DFT results

Task: estimate the SevenNet-0+D3(BJ) (machine-learned potential) result for MoReSe6Ta in Cm (shear strain of +1.5% between the [001] and [010] directions).
Answer: E(ε) − E(0) 0.199 meV atom⁻¹ and shear stress τ 0.202 GPa

Q: What does MACE-MPA-0 (machine-learned potential) give for Nb11Ta in Immm (under biaxial strain of -0.5% in the (010) plane)?
A: The E(ε) − E(0) is 0.570 meV atom⁻¹ and the average in-plane normal stress (+ tensile, − compressive) is -1.043 GPa.

Task: estimate the rigid-ion Morse (force field) result for ecandrewsite (O3TiZn) (uniaxial strain ε = +1% along [0001]).
Answer: E(ε) − E(0) 0.803 meV atom⁻¹ and uniaxial stress σ (positive in tension) 2.440 GPa

Q: What does DFT-PBEsol give for cubic O3SrTi (under biaxial strain of +2.4% in the (111) plane)?
A: The E(ε) − E(0) is 15.36 meV atom⁻¹ and the average in-plane normal stress (+ tensile, − compressive) is 8.404 GPa.

Task: estimate the PET-MAD-S 1.6+D3(BJ) (machine-learned potential) result for fergusonite LaNbO4 in C2/c (+2.25% shear strain between [100] and [010]).
Answer: E(ε) − E(0) 1.035 meV atom⁻¹ and shear stress τ 1.063 GPa

Task: estimate the PET-OMat-S (machine-learned potential) result for beta-Ga2Se3 in Cc (+5.4% shear strain between [100] and [010]).
Answer: E(ε) − E(0) 5.061 meV atom⁻¹ and shear stress τ 1.155 GPa

Task: estimate the PET-OMat-S (machine-learned potential) result for HfZr4Zn in P4/mmm (+0.75% biaxial strain in the (100) plane).
Answer: E(ε) − E(0) 1.107 meV atom⁻¹ and average in-plane normal stress (+ tensile, − compressive) 1.084 GPa

Q: What does DFT-PBEsol give for In5Sn2 in C2/m (uniaxial strain ε = +0.5% along [100])?
A: The E(ε) − E(0) is 0.006 meV atom⁻¹ and the uniaxial stress σ (positive in tension) is 0.295 GPa.

Q: What does r2SCAN+D3(BJ) give for C16H10ZnN4O2 in P-1 (uniaxial [100] strain of +2.4%, laterally clamped)?
A: The E(ε) − E(0) is 0.349 meV atom⁻¹ and the uniaxial stress σ (positive in tension) is 0.364 GPa.

Q: What does PET-OMat-S (machine-learned potential) give for CGe6Si5 in P3m1 (uniaxial strain ε = +0.75% along [0001])?
A: The E(ε) − E(0) is 0.552 meV atom⁻¹ and the uniaxial stress σ (positive in tension) is 1.170 GPa.

Q: What does Stillinger-Weber (force field) give for HgSSe3Zn3 in Cm (+2.4% biaxial (001) strain at constant perpendicular cell length)?
A: The E(ε) − E(0) is 12.69 meV atom⁻¹ and the average in-plane normal stress (+ tensile, − compressive) is 3.529 GPa.

Task: estimate the SevenNet-l3i5 (machine-learned potential) result for CGeSi8 in R3m (uniaxial [11-20] strain of -4.5%, laterally clamped).
Answer: E(ε) − E(0) 15.74 meV atom⁻¹ and uniaxial stress σ (positive in tension) -6.005 GPa